Computed values

1. rhombohedral Be2BO3F [R-3c], substitutional Sn on the B site, 1 of 6 replaced: r2SCAN meta-GGA net μ_spin per cell 1 Bohr magnetons
2. cubic LiCl [F-43m], substitutional Cd on the Li site, 1 of 27 replaced: r²SCAN+rVV10 net μ_spin per cell 1 Bohr magnetons, maximum local spin moment 0.357 Bohr magnetons
3. ilmenite-type SnZnO3 [R-3], substitutional Cd on the Sn site, 1 of 8 replaced: DFT (PBEsol) net μ_spin per cell 2 Bohr magnetons, maximum local spin moment 0.203 Bohr magnetons
4. monoclinic Ba2CN2BrI [Cm], substitutional S on the N site (site 1 of 2), 1 of 8 replaced: DFT (PBEsol) net μ_spin per cell 1 Bohr magnetons, maximum local spin moment 0.099 Bohr magnetons
5. InCrBF6 [P1], O substituting for F (site 4 of 6), 8.33% O: r²SCAN+rVV10 net μ_spin per cell 7 Bohr magnetons, maximum local spin moment 3.015 Bohr magnetons
6. delafossite GaAgO2 [R-3m], substitutional Au on the Ga site, 1 of 7 replaced: PBEsol+U net μ_spin per cell 2 Bohr magnetons, maximum local spin moment 0.786 Bohr magnetons
7. rhombohedral GaInCd3O6 [R3m], substitutional N on the O site (site 5 of 6), with 4.17% nitrogen: DFT (PBEsol) net μ_spin per cell 0.970 Bohr magnetons, maximum local spin moment 0.390 Bohr magnetons
8. Sn3GeO8 [C222], In substituting for Sn (site 2 of 2), 1 in 9: TASK net μ_spin per cell 1 Bohr magnetons, maximum local spin moment 0.118 Bohr magnetons